DFT results

optB88-vdW run on AlBP2 (P3m1) finished: calculated smallest direct gap = 0.982 eV
HSE06 run on orthorhombic GaLiSeS (No. 24) finished: calculated smallest direct gap = 3.658 eV